Simulation summary

- InGaZnO4 in a low-density amorphous state at 5.24 g/cm³, O atom (neighbours Zn at 1.94 Å (which has 4 O), Zn at 2.05 Å (4 O), In at 2.11 Å (4 O), In at 2.41 Å (6 O)), sample 4, generated by quenching, no defect introduced, smeared by 1 eV, energy axis anchored to the peak position measured for ZnO: LAK with a full core hole on r2SCAN geometries (remark: such values missed their lab check; a learned potential made the glass) photon energy at which the O K-edge absorption cross section first reaches 0.25 Mb 531.64 eV, center of gravity of the O K-edge absorption from 528 to 548 eV 538.04 eV, 1st peak energy in O K-XANES (of 3 peaks) 534.1 eV, O K-edge absorption peak energy (2nd of 3 peaks) 535.9 eV, energy position of peak 3 of 3 in the O K-edge absorption spectrum 543.1 eV